DFT results

HSE gives substitutional B on the C site paired with substitutional Ga on the Si site (B_C–Ga_Si) in 4H-carborundum (4H polytype, charge -1, spin 1/2, on the hexagonal site of Si and the quasi-cubic site of C, about Cs symmetry, nucleus: Si with 3 C at 1.89 to 1.90 Å and 1 B at 1.91 Å, 1.91 Å from the atom with the most spin) (remark: the isotropic part lacks core polarization) a ²⁹Si HFC A_xx (principal value of smallest magnitude) of 19.2 MHz, a ²⁹Si hyperfine parameter A_2 (principal values ordered by magnitude) of 20.8 MHz and a largest-magnitude principal value of the ²⁹Si hyperfine tensor of 22.8 MHz.